DFT results

Compound	Functional	C-N distance in the transition state (breaking bond) [Å]	Magnitude of the transition state's imaginary frequency (rigid slab) [cm-1]	Net Bader charge on the adsorbate in the transition state [e]	Zero-point correction to the forward barrier [eV]
reaction CHNH2* → NH2* + CH* on Mo/Si-terminated tetragonal MoSi2(110)	rev-vdW-DF2	1.95	439	-1.53	-0.10
CH$_{2}$NH$_{2}$* → CH$_{2}$* + NH$_{2}$* on Ru(0001)	rev-vdW-DF2	2.03	428	-0.44	-0.18
fragmentation of adsorbed CHNH$_{2}$ into NH$_{2}$ and CH adspecies on Si-terminated NbSi$_{2}$(10$\bar{1}$2)	rev-vdW-DF2	2.00	461	-1.47	-0.08
cleavage of nitrogen from surface-bound CCN, with C2 and N both staying adsorbed, on θ-CuAl$_{2}$(001) terminated by aluminum	rev-vdW-DF2	2.12	239	-3.86	-0.08
decomposition of chemisorbed or physisorbed CH$_{2}$N to surface-bound CH$_{2}$ and N on Co/Si-terminated CoSi(100)	rev-vdW-DF2	2.21	200	-1.89	-0.09